RPBE//r2SCAN+rVV10 gives the reaction Al* + F* + HBr(g) → AlBr* + HF(g) at a top Al atom (originally bonded to 2 O and 2 F) on a-Al2O3 with an areal fluorine density of 7.2×10¹⁴ cm⁻² (1.11 nm^2 surface supercell) (remark: not checked against measurements; one patch of a glass that a learned potential made; the surface is metastable, as it has a lower form) a reaction energy for uptake of the ligand of 0.33 eV.